At the PBEsol level, cobalt atom replacing nickel at the Σ3 [1-10](111) symmetric tilt grain boundary in NiAl of CsCl type (solute coverage of one atom per 0.57 nm²) (remark: not checked against measurements) shows a segregation energy from a substitutional site in bulk NiAl (negative if bound) (most stable site) of -0.04 eV.